First-principles data

Task: estimate the rev-vdW-DF2 result for the ML InSe/ML Ga2Te3 vdW heterostructure (Ga2Te3 in the polar α-In2Se3 phase) (1×1 polar layer strained to the 1×1 InSe lattice, with its polarization and tetrahedrally coordinated side toward the overlayer) (remark: not checked against measurements; rough, as the gap is nearly or fully closed).
Answer: conduction band discontinuity, Ec(InSe) − Ec(polar layer) -0.003 eV and conduction band minimum of InSe relative to the vacuum level below the polar layer -5.091 eV